DFT results

compound; symmetry; system; method; remark; isotropic hyperfine coupling constant of ⁶⁷Zn [MHz]; Zn-67 anisotropic HFCC A_dip (A∥ = A_iso + 2A_dip) [MHz]
wurtzite ZnO; P63mc; Cu on Zn's site next to In on Zn's site, charge +1, spin 1/2, about C1 symmetry, nucleus: Zn with 4 O at 1.94 to 2.00 Å, 3.34 Å from the atom with the most spin; PBEsol on HSE06 geometries; the isotropic part lacks core polarization; -3.29; 0.37